Simulation summary

[DFT-r2SCAN] TeZr3 (space group I-4, No. 82): middle principal plasma frequency normalised by the highest = 1, solar-weighted absorptance of a planar surface = 43 %, luminous transmittance in daylight (10 nm film) = 22 %, plasmonic quality factor −ε1/ε2 at 633 nm = 0.00, reflectance at 633 nm = 57 %, variation of reflectance R with polarisation at 633 nm = 0 points
[r²SCAN+rVV10] Bi2Pd6Sn (space group I4mm, No. 107): middle principal plasma frequency normalised by the highest = 1, solar-weighted absorptance of a planar surface = 33 %, luminous transmittance in daylight (10 nm film) = 23 %, plasmonic quality factor −ε1/ε2 at 633 nm = 0.53, reflectance at 633 nm = 67 %, variation of reflectance R with polarisation at 633 nm = 8 points
[DFT-r2SCAN] La3PdRh (space group P2_1/c, No. 14): middle principal plasma frequency normalised by the highest = 0.88, solar-weighted absorptance of a planar surface = 43 %, luminous transmittance in daylight (10 nm film) = 31 %, plasmonic quality factor −ε1/ε2 at 633 nm = 0.16, reflectance at 633 nm = 53 %, variation of reflectance R with polarisation at 633 nm = 2 points
[r²SCAN+rVV10] InSe6Ti3 (space group P-3m1, No. 164): middle principal plasma frequency normalised by the highest = 1, solar-weighted absorptance of a planar surface = 58 %, luminous transmittance in daylight (10 nm film) = 48 %, plasmonic quality factor −ε1/ε2 at 1550 nm = 0.00, reflectance at 1550 nm = 52 %, variation of reflectance R with polarisation at 1550 nm = 18 points
[DFT-r2SCAN] Cu3O12Ru4Sr (space group Im-3, No. 204): middle principal plasma frequency normalised by the highest = 1, solar-weighted absorptance of a planar surface = 65 %, luminous transmittance in daylight (10 nm film) = 56 %, plasmonic quality factor −ε1/ε2 at 633 nm = 0.00, reflectance at 633 nm = 27 %, variation of reflectance R with polarisation at 633 nm = 0 points
[DFT-r2SCAN] Rh7Ir2 (space group P-3m1): middle principal plasma frequency normalised by the highest = 1, solar-weighted absorptance of a planar surface = 17 %, luminous transmittance in daylight (10 nm film) = 9 %, plasmonic quality factor −ε1/ε2 at 633 nm = 1.00, reflectance at 633 nm = 81 %, variation of reflectance R with polarisation at 633 nm = 0 points
[DFT-r2SCAN] TiTaN (space group P4/nmm): middle principal plasma frequency normalised by the highest = 1, solar-weighted absorptance of a planar surface = 39 %, luminous transmittance in daylight (10 nm film) = 29 %, plasmonic quality factor −ε1/ε2 at 633 nm = 0.54, reflectance at 633 nm = 65 %, variation of reflectance R with polarisation at 633 nm = 5 points
[DFT-r2SCAN] AuHgLu2 (space group Fm-3m, No. 225): middle principal plasma frequency normalised by the highest = 1, solar-weighted absorptance of a planar surface = 41 %, luminous transmittance in daylight (10 nm film) = 36 %, plasmonic quality factor −ε1/ε2 at 633 nm = 0.00, reflectance at 633 nm = 46 %, variation of reflectance R with polarisation at 633 nm = 0 points
[r²SCAN+rVV10] NScTi2 (space group Cmmm, No. 65): middle principal plasma frequency normalised by the highest = 0.93, solar-weighted absorptance of a planar surface = 46 %, luminous transmittance in daylight (10 nm film) = 30 %, plasmonic quality factor −ε1/ε2 at 633 nm = 0.23, reflectance at 633 nm = 58 %, variation of reflectance R with polarisation at 633 nm = 8 points
[DFT-r2SCAN] Tb4PdGa12 (space group Im-3m): middle principal plasma frequency normalised by the highest = 1, solar-weighted absorptance of a planar surface = 34 %, luminous transmittance in daylight (10 nm film) = 15 %, plasmonic quality factor −ε1/ε2 at 300 nm = 0.578, reflectance at 300 nm = 57 %, variation of reflectance R with polarisation at 300 nm = 0 points
[DFT-r2SCAN] L11 AgSbTe2: middle principal plasma frequency normalised by the highest = 0.98, solar-weighted absorptance of a planar surface = 33 %, luminous transmittance in daylight (10 nm film) = 5 %, plasmonic quality factor −ε1/ε2 at 633 nm = 0.00, reflectance at 633 nm = 71 %, variation of reflectance R with polarisation at 633 nm = 5 points
[r²SCAN+rVV10] Ga3Se (space group R-3m, No. 166): middle principal plasma frequency normalised by the highest = 1, solar-weighted absorptance of a planar surface = 28 %, luminous transmittance in daylight (10 nm film) = 13 %, plasmonic quality factor −ε1/ε2 at 633 nm = 0.39, reflectance at 633 nm = 70 %, variation of reflectance R with polarisation at 633 nm = 3 points